Computed values

With a collision-limit estimate on CCSD(T)//PBE0-D3(BJ), we obtain for the gas-phase reaction SiCl3(dmae) → SiCl3 + dmae (dmae: 2-dimethylaminoethoxo) (remark: not checked against measurements) a log10 of an upper bound on the high-pressure rate constant in s⁻¹ (200 °C) of -35.2, a log10 of an upper bound on the high-pressure rate constant in s⁻¹ (300 °C) of -25.4 and a log10 of an upper bound on the high-pressure rate constant in s⁻¹ (400 °C) of -18.6.
With a collision-limit estimate on ωB97M(2)//PBE0-D3(BJ), we obtain for the gas-phase reaction SnCl2(AsH3) → SnCl2 + AsH3 (remark: not checked against measurements; at the collision or kT/h limit) a log10 of an upper bound on the high-pressure rate constant in s⁻¹ (300 °C) of 13.1.
Calculations on the gas-phase reaction NbCl4(OiPr) → NbCl4 + OiPr with a collision-limit estimate on ωB97M-V//PBE0-D3(BJ) (remark: not checked against measurements; unsure, as CCSD(T) disagrees) yield a log10 of an upper bound on the high-pressure rate constant in s⁻¹ (200 °C) of -15.1, a log10 of an upper bound on the high-pressure rate constant in s⁻¹ (300 °C) of -9.0 and a log10 of an upper bound on the high-pressure rate constant in s⁻¹ (400 °C) of -4.8.
With a collision-limit estimate on r2SCAN-D4//PBE0-D3(BJ), we obtain for the gas-phase reaction In(iPr-amd)3 → In(iPr-amd)2 + iPr-amd (iPr-amd: N,N'-diisopropylacetamidinato) (remark: not checked against measurements) a log10 of an upper bound on the high-pressure rate constant in s⁻¹ (200 °C) of -12.9, a log10 of an upper bound on the high-pressure rate constant in s⁻¹ (300 °C) of -6.8 and a log10 of an upper bound on the high-pressure rate constant in s⁻¹ (400 °C) of -2.5.
Calculations on the gas-phase reaction SnMe3(OEt) → SnMe3 + OEt with a collision-limit estimate on ωB97M(2)//PBE0-D3(BJ) (remark: not checked against measurements) yield a log10 of an upper bound on the high-pressure rate constant in s⁻¹ (200 °C) of -19.2, a log10 of an upper bound on the high-pressure rate constant in s⁻¹ (300 °C) of -12.4 and a log10 of an upper bound on the high-pressure rate constant in s⁻¹ (400 °C) of -7.7.
With a collision-limit estimate on ωB97M(2)//PBE0-D3(BJ), we obtain for the gas-phase reaction PCl2(OtBu) → PCl2 + OtBu (remark: not checked against measurements) a log10 of an upper bound on the high-pressure rate constant in s⁻¹ (200 °C) of -20.6, a log10 of an upper bound on the high-pressure rate constant in s⁻¹ (300 °C) of -13.6 and a log10 of an upper bound on the high-pressure rate constant in s⁻¹ (400 °C) of -8.7.
Calculations on the gas-phase reaction InMe2(SH) → InMe2 + SH with a collision-limit estimate on r2SCAN-D4//PBE0-D3(BJ) (remark: not checked against measurements) yield a log10 of an upper bound on the high-pressure rate constant in s⁻¹ (200 °C) of -18.4, a log10 of an upper bound on the high-pressure rate constant in s⁻¹ (300 °C) of -12.1 and a log10 of an upper bound on the high-pressure rate constant in s⁻¹ (400 °C) of -7.7.
With a collision-limit estimate on PBE0-D3(BJ), we obtain for the gas-phase reaction MoO2Cl2(SMe2) → MoO2Cl2 + Me2S (remark: not checked against measurements) a log10 of an upper bound on the high-pressure rate constant in s⁻¹ (200 °C) of 11.8 and a log10 of an upper bound on the high-pressure rate constant in s⁻¹ (300 °C) of 12.9.
With a collision-limit estimate on CCSD(T)//PBE0-D3(BJ), we obtain for the gas-phase reaction BI2 → BI + I (remark: not checked against measurements) a log10 of an upper bound on the high-pressure rate constant in s⁻¹ (200 °C) of -6.4, a log10 of an upper bound on the high-pressure rate constant in s⁻¹ (300 °C) of -2.7 and a log10 of an upper bound on the high-pressure rate constant in s⁻¹ (400 °C) of 0.0.
Calculations on the gas-phase reaction Fe(iPr-amd)3 → Fe(iPr-amd)2 + iPr-amd (iPr-amd: N,N'-diisopropylacetamidinato) with a collision-limit estimate on ωB97M-V//PBE0-D3(BJ) (remark: not checked against measurements; a ground state's spin is unsure) yield a log10 of an upper bound on the high-pressure rate constant in s⁻¹ (200 °C) of 2.7, a log10 of an upper bound on the high-pressure rate constant in s⁻¹ (300 °C) of 6.1 and a log10 of an upper bound on the high-pressure rate constant in s⁻¹ (400 °C) of 8.5.
With a collision-limit estimate on CCSD(T)//PBE0-D3(BJ), we obtain for the gas-phase reaction Si(CH2tBu)Cl3 → SiCl3 + CH2tBu (remark: not checked against measurements) a log10 of an upper bound on the high-pressure rate constant in s⁻¹ (200 °C) of -21.4, a log10 of an upper bound on the high-pressure rate constant in s⁻¹ (300 °C) of -14.1 and a log10 of an upper bound on the high-pressure rate constant in s⁻¹ (400 °C) of -9.0.
Calculations on the gas-phase reaction FeCpCl(CO)2 → FeCl(CO)2 + Cp with a collision-limit estimate on ωB97M(2)//PBE0-D3(BJ) (remark: not checked against measurements; far from the other functionals; a ground state's spin is unsure) yield a log10 of an upper bound on the high-pressure rate constant in s⁻¹ (200 °C) of -28.7, a log10 of an upper bound on the high-pressure rate constant in s⁻¹ (300 °C) of -19.8 and a log10 of an upper bound on the high-pressure rate constant in s⁻¹ (400 °C) of -13.6.
Calculations on the gas-phase reaction BBr → B + Br with a collision-limit estimate on r2SCAN-D4//PBE0-D3(BJ) (remark: not checked against measurements) yield a log10 of an upper bound on the high-pressure rate constant in s⁻¹ (200 °C) of -31.9, a log10 of an upper bound on the high-pressure rate constant in s⁻¹ (300 °C) of -23.7 and a log10 of an upper bound on the high-pressure rate constant in s⁻¹ (400 °C) of -17.8.
Calculations on the gas-phase reaction SnMe3(iPr) → SnMe3 + iPr with a collision-limit estimate on PBE0-D3(BJ) (remark: not checked against measurements) yield a log10 of an upper bound on the high-pressure rate constant in s⁻¹ (200 °C) of -7.5, a log10 of an upper bound on the high-pressure rate constant in s⁻¹ (300 °C) of -2.8 and a log10 of an upper bound on the high-pressure rate constant in s⁻¹ (400 °C) of 0.5.
Calculations on the gas-phase reaction In(dmae)3 → In(dmae)2 + dmae (dmae: 2-dimethylaminoethoxo) with a collision-limit estimate on ωB97M-V//PBE0-D3(BJ) (remark: not checked against measurements) yield a log10 of an upper bound on the high-pressure rate constant in s⁻¹ (200 °C) of -16.9, a log10 of an upper bound on the high-pressure rate constant in s⁻¹ (300 °C) of -10.2 and a log10 of an upper bound on the high-pressure rate constant in s⁻¹ (400 °C) of -5.4.
With a collision-limit estimate on ωB97M(2)//PBE0-D3(BJ), we obtain for the gas-phase reaction [ZrCl4]2 → 2 ZrCl4 (remark: not checked against measurements) a log10 of an upper bound on the high-pressure rate constant in s⁻¹ (200 °C) of 12.4.